rutile-structured TiO2 with Ti-site Zr substitution (1 in 16 f.u.), stress-free, space group Fmmm, the ideal rutile cell's axes a ≤ b, single domain at 0 K and fixed strain | r2SCAN+rVV10 with PBEsol's Born charges and ε∞ (remark: this method missed its lab check; functionals disagree on whether it's polar; its symmetry isn't settled; undoped rutile TiO2 comes out much too soft) | large-signal ε_r (E ∥ b, ±1 MV/cm) 237 | induced dielectric polarization P_ind (E ∥ b, 1 MV/cm) 20.91 μC/cm² | energy storage density at 1 MV/cm along b 7.48 J/cm³
amorphous Ta2O5 surface bearing 4.7 OH groups per nm², reaction C3H9OSi* + H2O → C3H10OSi + OH* at a full inhibitor layer of (dimethylamino)trimethylsilane (bound by SiMe3(NMe2) + H* → SiC3H9* + C2H7N; 3.9 per nm²), A = 1.27 nm² per cell | rev-vdW-DF2//r2SCAN+rVV10 (remark: r2SCAN+rVV10 missed its lab check on layers' densities and losses; one patch of a glass that a learned potential made; the slab has a lower form) | transition-state energy relative to the adsorbed state 0.84 eV | transition-state energy relative to the separated reactants 0.17 eV | adsorbed-product state energy with respect to the isolated reactants -0.31 eV | reaction energy from the separated reactants to the separated products 0.55 eV | gaseous product desorption energy 0.86 eV
gaseous [LiCl]2, name: lithium chloride dimer | B2GP-PLYP-D3(BJ)//ωB97X-D3(BJ) (remark: not checked against measurements; the ion is at best metastable) | adiabatic EA (anion rearranges during geometry optimization) 0.12 eV | anion VDE (rearranged anion structure) 1.40 eV
rutile-structured TiO2 with Ti-site Hf substitution (1 in 8 f.u.), (101) film commensurately strained to RuO2, P-1 symmetry, axes in the ideal rutile setting, single-domain response at constant strain and 0 K | LDA (remark: the same calculation in r2SCAN+rVV10 missed its lab check; a very soft mode makes the permittivity uncertain normal to the film; for one orientation of the dopants; undoped rutile TiO2 comes out much too soft) | avg. static dielectric constant κ 251 | static ε_r perpendicular to the film surface 394 | a-axis static dielectric constant 322 | static relative permittivity along the b axis 186 | static ε_r along c 246
amorphous indium-gallium oxide (1:1 In:Ga), O atom (bonded to 1 In and 2 Ga at 1.84 to 2.43 Å), sample 4, generated by quenching, no defect introduced | r2SCAN (remark: such values missed their lab check; a learned potential made the glass) | ¹⁷O quadrupolar coupling constant C_Q 5.17 MHz | EFG asymmetry parameter η 0.33
cyclic adsorbate cyclo[C(CH3)(O)CHCHCHCH] on a Pt(111) slab | rev-vdW-DF2 | minimum bond length from adsorbed-species oxygen to surface platinum 2.01 Å | minimum bond length from adsorbed-species carbon to surface platinum 2.08 Å | largest C-C bond length inside the adsorbate 1.57 Å | d(C–O) in the adsorbate 1.40 Å
dissociative (e,2e) reaction of gas-phase SnH2F2 leading to neutral SnHF2 and the H⁺ ion | ωB97M-V//ωB97X-D3(BJ) (remark: not checked against measurements) | thermochemical threshold at 0 K 16.53 eV
single Sb atom on freestanding 1T-ZrS2 monolayer with two S vacancies at nearest sites on opposite faces | HSE06+rVV10 on r2SCAN+rVV10 geometries (remark: not checked against measurements; may not be converged; the empty opening is metastable; leaving the opening costs more) | through-plane migration barrier across the sheet from the landing site 1.85 eV
lutetium-doped AlN, hexagonal BN-like polymorph with planarity enforced, 33.3% cation-site doping, epitaxial constraint: wurtzite-phase (0001), biaxial strain +1%, single quasirandom configuration, Al32Lu16N48 | r2SCAN+rVV10 | average Bader charge of Al 2.50 e | average Bader charge of Lu 1.90 e | average Bader charge of N -2.30 e
wurtzite AlN [P63mc], interstitial Ni, neutral, 1e20 defects/cm³, averaged over directions | PBEsol (partly with r2SCAN force constants) + T-matrix and Boltzmann transport (remark: the same calculation in r2SCAN missed its lab check) | phonon thermal conductivity at 200 K 198 W/(m K) | phonon thermal conductivity at 400 K 108 W/(m K) | phonon thermal conductivity at 600 K 76.5 W/(m K)
monoclinic HfO2, Cr replacing Hf (Cr_Hf), charge -2, spin 2, about C1 symmetry, nucleus: Cr with 4 O at 1.98 to 2.13 Å, part of the defect and with the most spin | DD-PBE0 on HSE06 geometries (remark: transition-metal guests' couplings missed their lab check; the orbital term is left out, and may be large) | ⁵³Cr isotropic hyperfine parameter a 17.3 MHz | ⁵³Cr dipolar hyperfine coupling A_dip (A∥ = A_iso + 2A_dip) -5.24 MHz
GeSi3 [P-4m2], Cr on Ge's site, an ordered alloy, in the growth that favours it most, with chemical potentials relative to the elements of -0.79 eV for Cr and 0 eV for Ge | r2SCAN with HSE06 band edges (remark: the defect may not keep this charge in a larger cell; not checked against measurements) | formation energy (charge -2, Fermi level at VBM) 5.37 eV
the gas-phase ion-pair formation e⁻ + HfCp2Cl → HfCpCl⁺ + Cp⁻ + e⁻ | B2GP-PLYP-D3(BJ)//ωB97X-D3(BJ) (remark: not checked against measurements) | thermochemical threshold at 0 K 9.38 eV
amorphous InGaZnO4, Zn atom (bonded to 4 O; 3.86 Å from the defect) at interstitial H (charge +1; as a hydroxyl; nearest metals In at 2.4 Å, In at 2.6 Å, Ga at 2.9 Å, In at 3.0 Å and Ga at 3.1 Å) | LAK on r2SCAN geometries (remark: such values missed their lab check; a learned potential made the glass) | electric quadrupole interaction constant C_Q(⁶⁷Zn) 16.4 MHz
SiMe3(NHSiMe3) adsorbed on Si(100)-(2×1), with one Cl on each dimer atom, coverage 0.85 per nm², intact | r2SCAN+rVV10 | smallest interatomic distance between non-bonded adsorbate H and surface Cl atoms 2.99 Å
a free-standing (010) film of 6 cation layers cut from monoclinic (P21/c) Hf0.5Zr0.5O2, Hf and Zr in alternate planes, with 1 HCl taken up on each face per 27 Å² cell | one-shot HSE06 on r2SCAN+rVV10 orbitals and geometries (remark: not checked against measurements) | surface energy (mean of both faces, relative to the crystal and free HCl at 0 K) 0.75 J/m2 | formation energy relative to monoclinic P21/c bulk and gas-phase HCl at 0 K 208.2 meV per cation | average adsorption energy E_ads per HCl molecule, referenced to the clean slab (negative if favourable) -0.998 eV
Co [P63/mmc], cleavage through a sheet of Zn on Co sites in the (0001) plane, 4.78 Zn per nm² or 1 per 4 primitive cells of the plane, neutral cell, cut between atomic planes 1.98 Å apart | PBEsol | maximum local magnetic moment at a rigid opening of 0.25 Å 1.67 Bohr magnetons | maximum local magnetic moment at a rigid opening of 0.45 Å 1.71 Bohr magnetons | maximum local magnetic moment at a rigid opening of 0.53 Å 1.72 Bohr magnetons | maximum local magnetic moment at a rigid opening of 0.65 Å 1.73 Bohr magnetons | maximum local magnetic moment at a rigid opening of 0.9 Å 1.74 Bohr magnetons | maximum local magnetic moment at a rigid opening of 1.4 Å 1.76 Bohr magnetons
pristine tungsten (110) substrate, C atom (bonded to 3 C) of intact adsorbed Ru(EtCp)2, coverage = 0.88/nm2 | RPBE ΔSCF on r2SCAN+rVV10 geometries (remark: not checked against measurements; partly dissociated, with a bond stretched by over 18%) | core-level C 1s binding-energy shift (relative to C bonded to 3 C and Ru in gaseous Ru(EtCp)2, after adding the adsorbate-free surface's work function) -1.35 eV
m-phase Hf0.5Zr0.5O2 (P21/c) with a silicon content of 6.25% of all cations, in-plane cell vectors of the polar phase's (001) plane scaled by +1% biaxial strain, own orientation of lowest energy, one special quasi-random Hf15Zr15Si2O64 cell | r2SCAN+rVV10 | mean Born charge of silicon 4.09 e | mean Born charge of hafnium 5.15 e | mean Born charge of zirconium 5.23 e | mean Born charge of oxygen -2.56 e
alpha-quartz SiO2(0001) bearing 9.7 geminal silanol groups per square nanometer, N atom (in C12H31N4W; bonded to 2 C and W) of reacted W(NtBu)2(NMe2)2 (turned into C12H31N4W (with H from the slab, on O)), coverage = 0.70/nm2 | HSE06 ΔSCF on r2SCAN+rVV10 geometries (remark: its lab check passed, but had no case like this; other products may be lower) | BE(N 1s) relative to E_vac of the surface prior to adsorption (single-line experimental calibration) 402.96 eV
a-Si3N4 surface bearing 4.3 NH2 groups and 4.3 NH groups per nm², reaction Ru(C6H6)(chd) → Ru(C6H6)* + chd (Ru(C6H6)(chd) = (benzene)(1,3-cyclohexadiene)ruthenium) at a full inhibitor layer of acetylacetone (enol) (bound by Hacac + NH2* → C5H7O2* + NH3; 3.4 per nm²), less one molecule per cell,, 10 Pa gas pressure, 1.16 nm² cell | transition-state theory on r2SCAN+rVV10 (remark: not checked against measurements; a spectator ligand has slipped on or left its metal; from a constrained structure, not a true saddle; its edge-sharing tetrahedra may be unusually reactive; one patch of a glass that a learned potential made; the slab has a lower form; the true top may be higher; with estimated vibrations) | base-10 logarithm of the per-site net rate in s⁻¹ at 150 °C, assuming no competing reactions -35.9 | base-10 logarithm of the per-site net rate in s⁻¹ at 250 °C, assuming no competing reactions -29.2 | base-10 logarithm of the per-site net rate in s⁻¹ at 350 °C, assuming no competing reactions -24.6
face-centered cubic Au, r²SCAN geometry | LAK + Boltzmann transport with a constant mean free path (remark: the same calculation in r2SCAN missed its lab check) | weak-field ordinary Hall coefficient at 295 K -0.742 ×10⁻¹⁰ m³/C
amorphous In-Ga-Zn-O (In:Ga:Zn = 3:1:2), In atom (bonded to 5 O; 3.95 Å from the defect) at an O vacancy (charge +2; the missing O was bonded to 3 In and 1 Zn; nearest metals Zn at 1.9 Å, In at 2.3 Å, In at 2.4 Å, In at 2.6 Å and In at 3.4 Å) | LAK on r2SCAN geometries (remark: such values missed their lab check, which had only other elements; a learned potential made the glass; includes a lasting rearrangement of the glass) | ¹¹⁵In nuclear quadrupole coupling constant (C_Q) -198 MHz
polar orthorhombic Hf0.5Zr0.5O2 (space group 29) with a cation-site Ti fraction of 6.25%, (001) thin film, in-plane biaxial strain +2%, one Hf15Zr15Ti2O64 quasirandom supercell, homogeneous ferroelectric switching along the polar/spacer layer-exchange path | r2SCAN+rVV10 | transition-state volume per cation 34.37 Å3 | calculated band gap E_g (at the transition state) 3.48 eV